Calculated properties

DD-r2SCAN gives interstitial Si adjacent to an Au substitutional in Si (net magnetization 1 μB (q = 0), 0 μB (q = -1), metastable geometry for q = -1) (remark: it has rearranged away from the named sites; one charge is never the lowest (negative U); such values missed their lab check) a relaxation energy in charge state 0, from the equilibrium geometry of charge state -1 of 0.01 eV, a Huang-Rhys parameter for charge state 0, from the relaxed geometry of charge state -1 of 0.24, a 1D effective phonon energy ħΩ, charge 0, 0/-1 CCD of 34 meV, a relaxation energy in charge state -1, from the equilibrium geometry of charge state 0 of 0.01 eV, a Huang-Rhys parameter for charge state -1, from the relaxed geometry of charge state 0 of 0.23 and a 1D effective phonon energy ħΩ, charge -1, 0/-1 CCD of 33 meV. r2SCAN+rVV10//rev-vdW-DF2 predicts that SiH$_{3}$N(CH$_{3}$)$_{2}$ on Co/Si-terminated CoSi(100) with preadsorbed Cp (1.9 nm⁻²) (slab area 1.56 × 10⁻¹⁴ cm² per cell) (remark: the same calculation in rev-vdW-DF2 missed its lab check on clean surfaces; it may split as it lands; the slab's lower magnetic state isn't used) has an adsorption energy E$_{ads}$ (negative = bound) of -2.15 eV.